Computed values

theta-Al2O3, defect pair of silicon replacing aluminum and hydrogen at an interstitial site (Si_Al–H_i), charge +1, spin 1/2, on the Al site with 4 O at a mean 1.77 Å, about C1 symmetry, nucleus: O with 1 Si at 1.70 Å and 3 Al at 2.01 to 2.13 Å, 2.15 Å from the atom with the most spin / HSE06 hybrid DFT (remark: this charge is never the stable one) / l = 1 component of the spin population in the atom's PAW sphere 0.035 electrons
gaseous BMe2(NEt2), name: (diethylamino)dimethylborane / CCSD(T)//ωB97X-D3(BJ) / vertical ionisation energy (VIE) 8.84 eV
Se-doped 3C-SiC (F-43m) with 6.25% of the C sites substituted (3.0×10²¹ cm⁻³), periodic charge-neutral doping, pristine r2SCAN lattice constants / r2SCAN meta-GGA (remark: the same calculation in HSE06 missed its lab check) / Δm*_opt/m*_opt due to SOC (rigid-band undoped host, same electron count) 0.0 %
the aqueous cleavage of the Si-O bond of Si(OH)2-O in the ring Si(OH)2O(SiH2O) (a cluster model of strained SiO2) by HF with H3PO4, 3 further explicit waters, etchant at 1 mol/L, its parts already together, associative path / ωB97M-V/SMD//B3LYP-D4 (remark: this method missed its lab check) / ΔG‡(25 °C, largest rise from reactants or any earlier minimum) 22.3 kJ mol⁻¹ / log10 of the Eyring rate constant per bond (s⁻¹) at 25 °C and 1 M preassociated etchant 8.9
homogeneous gas-phase protolytic reaction between Zr(NH2)3Cl and NH3 producing Zr(NH2)4 and HCl / collision-limit rate theory on r2SCAN-D4//ωB97X-D3(BJ) (remark: the same calculation in ωB97M-V missed its lab check on rates; no saddle was found, and the real rate may be far lower) / upper limit to log₁₀ k at 100 °C (high-pressure limit, k in cm³ molecule⁻¹ s⁻¹) -25.5 / upper limit to log₁₀ k at 200 °C (high-pressure limit, k in cm³ molecule⁻¹ s⁻¹) -22.0 / upper limit to log₁₀ k at 300 °C (high-pressure limit, k in cm³ molecule⁻¹ s⁻¹) -19.7 / upper limit to log₁₀ k at 400 °C (high-pressure limit, k in cm³ molecule⁻¹ s⁻¹) -18.0
Ga2O3 in the amorphous phase, Ga atom (bonded to 4 O; 3.11 Å from the defect) at an O vacancy holding one H (charge -1; as H on metal; the missing O was bonded to 3 Ga; nearest metals Ga at 1.4 Å, Ga at 1.7 Å, Ga at 2.1 Å, Ga at 3.1 Å and Ga at 3.5 Å) / LAK on r2SCAN geometries (remark: such values missed their lab check; a learned potential made the glass; metals trap two of the electrons) / C_Q (e²qQ/h) of ⁷¹Ga -10.5 MHz
ZrHfO4 [Pc], defect pair of fluorine replacing oxygen and yttrium replacing zirconium (FO–YZr), polar orthorhombic phase, Hf and Zr in alternate (001) planes, charge +1, spin 1/2, on the O site with 1 Hf and 2 Zr at a mean 2.11 Å, about C1 symmetry, nucleus: O with 2 Hf at 2.09 to 2.13 Å and 1 Zr at 2.19 Å, 2.7 Å from the atom with the most spin / PBEsol on HSE06 geometries (remark: a lower, rearranged state exists) / Fermi contact hyperfine coupling a_iso of ¹⁷O -5.28 MHz / anisotropic part b of the ¹⁷O hyperfine interaction (A∥ = a_iso + 2b) -11.2 MHz / nuclear quadrupole coupling constant of ¹⁷O 0.86 MHz / atomic spin population (Voronoi partitioning) 0.071 electrons
Cl diffusion along the Σ11 (113)[1-10] symmetric tilt grain boundary in bcc Mo / DFT (PBEsol) (remark: the same calculation in r2SCAN missed its lab check) / barrier to chlorine migration by an interstitial or interstitialcy mechanism along [1-10] 0.95 eV / barrier to chlorine migration by an interstitial or interstitialcy mechanism along [33-2] 3.52 eV
Mg on Ga's site with added H near the interface of Al2O3 on Al0.25Ga0.75N(0001), 3.5 Å deep in Al0.25Ga0.75N, interface 1, Ga-face (0001) Al0.25Ga0.75N/Al2O3 / r2SCAN meta-GGA (remark: one site in one model; its depth differs with its charge; this method missed its lab check) / N–H separation at charge state 0 1.034 angstrom / harmonic wavenumber of the N-H stretching vibration for charge state 0 3139 cm⁻¹ / anharmonic N–H stretching frequency, charge state 0 2914 cm⁻¹ / N-D stretch frequency in the harmonic approximation, charge state 0 2294 cm⁻¹ / anharmonic N-D LVM wavenumber, q = 0 2174 cm⁻¹
gaseous C2F5COF, name: pentafluoropropionyl fluoride / binary-encounter-Bethe (BEB) theory on G0W0 levels//ωB97X-D3(BJ) (remark: not checked against measurements) / position of the maximum in the electron ionisation cross-section 118 eV
tetragonal PbZr0.5Ti0.5O3(001) thin film (space group P4mm) with aluminum (001) top and bottom electrodes shorted together, 16 cation planes thick, ending in (Zr,Ti)O2 below and PbO above, ordered alloy, fcc Al strained to fit the film, abrupt single-domain model, polarized away from the top interface / TASK on r2SCAN+rVV10 geometries (remark: not checked against measurements) / out-of-plane electric field E_film (negative if opposed to the polarization P) -2.1 MV/cm
Re [P63/mmc], lanthanum diffusion by exchange with a vacancy, on the Re sublattice, in a pair with one Re vacancy / r2SCAN meta-GGA / net atomic charge of La from Bader analysis, lowest-energy state 0.84 e / local magnetic moment on La in the most stable configuration 0 μB / ΔV_rel (ground state) 5.0 Å³ / d_min(La-Re) in the lowest-energy configuration 2.62 angstrom
(0001) LaF3 surface, ligand transfer F* + GaCl3 → Cl* + GaFCl2, which hands Cl to a top La atom (originally bonded to 9 F), 1.33 nm² surface cell / RPBE//r2SCAN+rVV10 (remark: r2SCAN+rVV10 missed its lab check on barriers; a higher saddle may lie on the way; a lower path may exist; a more strongly bound state lies off this path) / E_a,overall (largest rise from any state to a later one, incl. desorption) 1.23 eV
hydroxylated wz-ZnO(0001) with 5.6 bridging OH per nm², reaction O-ZnEt* + H2O2 → O-Zn(OEt)* + H2O (oxidant's insertion; following O-H* + ZnEt2 → O-ZnEt* + C2H6; the grafted Zn is bonded to one O and one OH of the surface), 1.08 nm² surface cell / rev-vdW-DF2//r2SCAN+rVV10 (remark: not checked against measurements; a higher saddle may lie on the way; other bonds change too; the polar slab has an unscreened field; the saddle covers only a later part of the step; the saddle covers only part of the step) / reverse barrier from the adsorbed products 2.90 eV
MgZnO2 (Pmc21) with Sn on 6.25% of the Mg sites (1.3×10²¹ cm⁻³), ordered alloy, periodic array of neutral dopants, at the undoped r2SCAN lattice, no spin-orbit coupling / r2SCAN meta-GGA (remark: not checked against measurements) / calculated mean energy of the lowest impurity band in the gap above the valence band edge 0.08 eV / calculated lower band edge of the lowest impurity band inside the band gap above the valence-band top 0.04 eV / calculated maximum energy of the lowest defect band in the gap above the valence band edge 0.12 eV / occupancy of the lowest in-gap impurity band 100 % / Sn character of the lowest in-gap impurity band 0.0 % / fraction on the neighbours of Sn of the lowest impurity band in the gap 19 %
CH3O adsorbed on a (0001) ruthenium surface already carrying 2.5 acetylacetonate groups per square nanometer, 1.59 nm² cell, acac: acetylacetonate / RPBE//rev-vdW-DF2 (remark: the same calculation in rev-vdW-DF2 missed its lab check on clean surfaces) / reaction energy to form it from the gases CH4, H2O and H2 1.54 eV